First-principles data

Formula	System	Functional	Remark	Result
a free-standing (11-20) film of 6 cation layers cut from α (corundum, R-3c) Ga2O3	indexed on a 5.0 × 5.0 × 13.4 Å cell, bare	r²SCAN+rVV10	not checked against measurements	mean cation Bader charge in cation layer 1 (counted from the surface, mean of both faces) 1.91 e; mean cation Bader charge in cation layer 2 (counted from the surface, mean of both faces) 1.97 e; mean cation Bader charge in cation layer 3 (counted from the surface, mean of both faces) 1.98 e
a free-standing (111) film of 2 cation layers cut from cubic (Fm-3m) HfO2	bare	r²SCAN+rVV10	not checked against measurements	mean cation Bader charge in cation layer 1 (counted from the surface, mean of both faces) 2.68 e
unsupported (011) nanosheet comprising 6 cationic layers of orthorhombic Pca21-Hf0.5Zr0.5O2	polar axis c, Hf and Zr in alternate planes, with 1 × (F⁻ added on the positive face and O replaced by F on the negative face) per 37 Å² cell	r²SCAN+rVV10	not checked against measurements	mean cation Bader charge in cation layer 1 (counted from the polarization's positive face) 2.64 e; mean cation Bader charge in cation layer 2 (counted from the polarization's positive face) 2.65 e; mean cation Bader charge in cation layer 3 (counted from the polarization's positive face) 2.67 e; mean cation Bader charge in cation layer 4 (counted from the polarization's positive face) 2.66 e; mean cation Bader charge in cation layer 5 (counted from the polarization's positive face) 2.69 e; mean cation Bader charge in cation layer 6 (counted from the polarization's positive face) 2.62 e
freestanding (010)-oriented monoclinic ZrO2 (P21/c) thin film with a thickness of 6 cation layers	with 2 HF taken up on each face per 27 Å² cell	r²SCAN+rVV10	not checked against measurements	mean cation Bader charge in cation layer 1 (counted from the surface, mean of both faces) 2.73 e; mean cation Bader charge in cation layer 2 (counted from the surface, mean of both faces) 2.67 e; mean cation Bader charge in cation layer 3 (counted from the surface, mean of both faces) 2.67 e
substrate-free ultrathin film of anatase-type TiO2 (parent space group I41/amd, (100) orientation, 9 cation layers)	bare	r²SCAN+rVV10	not checked against measurements	mean cation Bader charge in cation layer 1 (counted from the surface, mean of both faces) 2.28 e; mean cation Bader charge in cation layer 2 (counted from the surface, mean of both faces) 2.33 e; mean cation Bader charge in cation layer 3 (counted from the surface, mean of both faces) 2.37 e; mean cation Bader charge in cation layer 4 (counted from the surface, mean of both faces) 2.36 e; mean cation Bader charge in cation layer 5 (counted from the surface, mean of both faces) 2.37 e